Q: What does PBEsol give for ordered Ta0.5Nb0.5W0.5Mo0.5 in F-43m, no. 216 (remark: without LO-TO splitting)?
A: The top optical phonon is 244 cm⁻¹.